TiFeNiAl intermetallic (F-43m) (biaxial ε∥ = +3%, (001) plane) was studied in PBEsol+SOC, where its density of states within about 0.2 eV of the Fermi level equals 0.774 states/eV per atom, its largest spin moment on one atom equals 0.275 μB and its largest orbital moment on one atom, in size equals 0.008 μB.

Sc3CoAl3Sn2 intermetallic (P-62m) was studied in DFT-r2SCAN, where its density of states within about 0.2 eV of the Fermi level equals 0.337 states/eV per atom.

PtSn2 intermetallic (I4/mcm) was studied in HSEsol+SOC, where its density of states within about 0.2 eV of the Fermi level equals 0.364 states/eV per atom.

Within MS0, Hf2PtNi (Amm2) is found to have a density of states within about 0.2 eV of the Fermi level of 0.549 states/eV per atom and a mean Fermi velocity of 3.820 10⁵ m/s.

Ga2NAs (P3m1) (biaxial ε∥ = -1%, (0001) plane) was studied in DFT-PBEsol, where its density of states within about 0.2 eV of the Fermi level equals 0.141 states/eV per atom, its Drude plasma energy (mean over directions) equals 2.792 eV, its Drude plasma energy (in the basal plane) equals 3.086 eV, its Drude plasma energy (along c) equals 2.084 eV, its resistivity times mean free path, ρλ (mean over directions) equals 38.87 10⁻¹⁶ Ω m² and its resistivity times mean free path, ρλ (in the basal plane) equals 31.42 10⁻¹⁶ Ω m².

Within DFT-PBEsol, AuCu intermetallic (Pm-3m) is found to have a density of states within about 0.2 eV of the Fermi level of 0.287 states/eV per atom and a mean Fermi velocity of 12.46 10⁵ m/s.

Within rMS-RPBEl, α-Sr2VO4 (biaxial ε∥ = +3%, (001) plane) is found to have a density of states within about 0.2 eV of the Fermi level of 0.280 states/eV per atom, a spin polarisation near the Fermi level of 100 %, a largest spin moment on one atom of 0.975 μB, an energy relative to the unstrained cell of 5.546 meV/atom and a mean in-plane stress, positive in tension of 0.523 GPa.

tetragonal diplatinum silicide (biaxial ε∥ = -1.2%, (100) plane) was studied in DFT-PBEsol, where its density of states within about 0.2 eV of the Fermi level equals 0.263 states/eV per atom, its mean Fermi velocity equals 9.827 10⁵ m/s, its energy relative to the unstrained cell equals 3.663 meV/atom and its mean in-plane stress, positive in tension equals -3.059 GPa.

Al5N2AsSb2 (Cm) was studied in DFT-r2SCAN, where its density of states within about 0.2 eV of the Fermi level equals 0.100 states/eV per atom.

Within DFT-PBEsol, Lu2AgC (lutetium silver carbide) (R-3m) is found to have a density of states within about 0.2 eV of the Fermi level of 0.828 states/eV per atom, a mean Fermi velocity of 3.368 10⁵ m/s, a shear modulus (Hill average) of 41.55 GPa, a Young's modulus (Hill average) of 107.7 GPa, an elastic constant C11 of 155.9 GPa and an elastic constant C12 of 43.84 GPa.

Within AM05+SOC, Zn4LaCd intermetallic (P4/mmm) is found to have a density of states within about 0.2 eV of the Fermi level of 0.436 states/eV per atom.

Y4Ga2O (I4/mmm) was studied in DFT-HSE06 (remark: doubtful: the average over energy may be far from the value at the Fermi level itself, and can even change the other way), where its density of states within about 0.2 eV of the Fermi level equals 0.191 states/eV per atom.